Computed values

compound  system  functional  remark  result
Cu(acac)2(g) + NH₂(g) → Cu(CH₃C(O)CHC(CH₂)O)(acac)(g) + NH₃(g)  acac: acetylacetonate  ωB97M-V//ωB97X-D3(BJ)  this method missed its lab check on transition metals' reaction enthalpies  enthalpy of reaction at 298 K -51.1 kJ/mol; Gibbs free energy of the products relative to the reactants at 100 °C and 1 bar -52.7 kJ/mol; Gibbs free energy of the products relative to the reactants at 200 °C and 1 bar -53.4 kJ/mol; Gibbs free energy of the products relative to the reactants at 300 °C and 1 bar -54.2 kJ/mol; Gibbs free energy of the products relative to the reactants at 400 °C and 1 bar -55.1 kJ/mol
protonolysis reaction SiH₂I₂(g) + CH₃C(O)OH(g) → SiH₂IOC(CH₃)(O)(g) + HI(g)  -  CCSD(T)//ωB97X-D3(BJ)  -  enthalpy of reaction at 298 K -12.1 kJ/mol
gas-phase reaction Ru(acac)2(CO)2 + C6H5OH → Ru(OC6H5)(acac)(CO)2 + Hacac  second reactant: a molecular model of a phenolic hydroxyl; surface modeled: an oxidised carbon mask, or a resist; Hacac: acetylacetone (enol), acac: acetylacetonate  PW6B95-D3(BJ)//ωB97X-D3(BJ)  not checked against measurements; the new group bends back onto the metal, which a surface may not allow  enthalpy of reaction at 298 K 108.7 kJ/mol
the gas-phase protolysis TiCp(OH)Cl2 + H2O → TiCp(OH)2Cl + HCl  -  PW6B95-D3(BJ)//ωB97X-D3(BJ)  the same calculation in ωB97M-V missed its lab check on transition metals' reaction enthalpies  enthalpy of reaction at 298 K 34.6 kJ/mol
CrO₂Cl₂ + SiH₃N(CH₃)₂ → CrO₂(N(CH₃)₂)Cl + SiH₃Cl metathesis in the gas phase  -  CCSD(T)//ωB97X-D3(BJ)  not checked against measurements  enthalpy of reaction at 298 K -78.9 kJ/mol
gas-phase reaction Hf(CH3O)3Cp + SiH(OSiH3)3 → HfH(CH3O)2Cp + Si(OCH3)(OSiH3)3  second reactant: a molecular model of a hydride; surface modeled: silica  PBE0-D3(BJ)//ωB97X-D3(BJ)  not checked against measurements  enthalpy of reaction at 298 K 32.3 kJ/mol
protonolysis reaction Si(OCH₃)₃(OH)(g) + H₂O(g) → Si(OCH₃)₂(OH)₂(g) + CH₃OH(g)  -  r²SCAN-D4//ωB97X-D3(BJ)  -  enthalpy of reaction at 298 K 2.5 kJ/mol
vapor-phase exchange reaction [Ir(acac)(CO)₂] + TiCl₄ → IrCl(CO)₂ + [Ti(acac)Cl₃]  acac: acetylacetonate  PBE0-D3(BJ)//ωB97X-D3(BJ)  not checked against measurements  enthalpy of reaction at 298 K 54.7 kJ/mol
gas-phase protonolysis AlH(CH₃)₂ + CH₃C(O)OH → AlH(CH₃C(O)O)(CH₃) + CH₄  -  PBE0-D3(BJ)//ωB97X-D3(BJ)  -  enthalpy of reaction at 298 K -214.2 kJ/mol
gas-phase SiHCl₃ activation by RhCl(CO)₂ through oxidative addition to yield RhH(SiCl₃)Cl(CO)₂  -  ωB97M-V//ωB97X-D3(BJ)  this method missed its lab check on transition metals' reaction enthalpies  enthalpy of reaction at 298 K -97.8 kJ/mol; Gibbs free energy of the products relative to the reactants at 100 °C and 1 bar -31.6 kJ/mol; Gibbs free energy of the products relative to the reactants at 200 °C and 1 bar -13.0 kJ/mol; Gibbs free energy of the products relative to the reactants at 300 °C and 1 bar 5.6 kJ/mol; Gibbs free energy of the products relative to the reactants at 400 °C and 1 bar 24.1 kJ/mol
the gas-phase protolysis GeCl2(NH2)2 + NH3 → GeCl(NH2)3 + HCl  -  r²SCAN-D4//ωB97X-D3(BJ)  -  enthalpy of reaction at 298 K 58.4 kJ/mol
gas-phase protolysis Pt(CH3)Cp(OH)2 + H2O → PtCp(OH)3 + CH4  -  PW6B95-D3(BJ)//ωB97X-D3(BJ)  the same calculation in ωB97M-V missed its lab check on transition metals' reaction enthalpies  enthalpy of reaction at 298 K 22.8 kJ/mol